Q: What does TASK give for a vacant N site near the interface of SiO$_2$ on both polar faces of Al$_{0.25}$Ga$_{0.75}$N (0.7 Å into the Al0.25Ga0.75N from interface 2, the N face, (000-1), of Al0.25Ga0.75N against SiO2, at a site bonded to 1 Al + 2 Ga + 1 Si) (remark: one site in one model; shallow levels aren't counted; the defect moves or rebonds away from this site; includes a wider rearrangement of the stack)?
A: The most stable defect charge state with the Fermi energy at the valence-band maximum of Al$_{0.25}$Ga$_{0.75}$N is 3 e and the lowest-energy charge state with the Fermi level at the Al$_{0.25}$Ga$_{0.75}$N CBM is -1 e.